Calculations on Al2GaPSb2 in I-4m2 with PBEsol yield a calculated band gap of 0.35 eV.

Calculations on the Al1 Ga5 N6(10-10) surface in P31m, trigonal (t_film = 9.5 Å) with r²SCAN yield a calculated smallest direct gap of 2.420 eV.